Calculated properties

With PET-OMAD-S (machine-learned potential), we obtain for rutile zinc fluoride a maximum zone-centre vibrational frequency of the computational cell of 501.4 cm^-1.
With GGA-PBEsol, we obtain for L12 PdCu3 a maximum zone-centre vibrational frequency of the computational cell of 263.3 cm^-1, a Poisson's ratio (Voigt–Reuss–Hill average) of 0.350, an isotropic aggregate VP of 5.028 km s⁻¹, an isotropic aggregate VS of 2.414 km s⁻¹ and a Debye temperature (elastic) of 350.8 K. In the lab, PdCu3 (Fm-3m) shows a Debye temperature of 323 K (calorimetric, disordered).
With GGA-PBEsol, we obtain for rock-salt NaF (Fm-3m) a maximum zone-centre vibrational frequency of the computational cell of 271.6 cm^-1.
With GGA-PBEsol, we obtain for CaCdC2O6 (R-3) a maximum zone-centre vibrational frequency of the computational cell of 1409 cm^-1 and an E_mix (ref. CaCO3 and CdCO3, both R-3c) of -0.702 meV atom⁻¹.